Simulation summary

1. Si (silicon) (space group Fd-3m), relaxed shear on the (111) plane in the [11-2] direction at a fixed hydrostatic pressure of −2 GPa, stress and strain measured from equilibrium at that pressure: r²SCAN distance between the Si-Si neighbours that the load stretches most (at 0% shear strain) 2.373 Å, distance between the Si-Si neighbours that the load stretches most (at 1.4% shear strain) 2.373 Å, distance between the Si-Si neighbours that the load stretches most (at 3.5% shear strain) 2.374 Å, distance between the Si-Si neighbours that the load stretches most (at 7% shear strain) 2.377 Å, distance between the Si-Si neighbours that the load stretches most (at 10.5% shear strain) 2.383 Å, distance between the Si-Si neighbours that the load stretches most (at 14% shear strain) 2.390 Å